r²SCAN+rVV10 predicts that MoCl5 adsorbed on a full inhibitor layer of bis(dimethylamino)dimethylsilane (bound by SiMe2(NMe2)2 → SiC6H17N2* + ½ H2; 1.2 per nm²) on clean Pt(111) surface (1.67 nm² cell) has a d(Cl_ads–Pt_surf), shortest of 2.41 Å, a d(Mo_ads–Pt_surf), shortest of 2.53 Å, a vertical position of the precursor's Mo atom relative to the topmost non-hydrogen atom of the unperturbed layer, positive above of -2.6 Å and a total Bader charge of the adsorbed molecule of -0.76 e.